Computed values

RuCo4Al2Si3 (Amm2) by DFT (PBEsol) → computed band gap 0.00 eV